ZrMnSn₂ [Pmm2], no spin
functional: GGA-PBE
DOS within ~0.4 eV of EF: 1.024 states/eV per atom

MgZnO₂ [R3̄m], -2.25% uniaxial strain along [0001]
functional: GGA-PBEsol
average transverse strain: 0.563 %

GdGaAl₂O₆ [Cm]
functional: GGA-PBEsol
average volume per atom: 11 Å³/atom

Na₃LiBr₄ [P4̄3m]
functional: GGA-PBEsol
total (electronic + ionic) dielectric constant: 4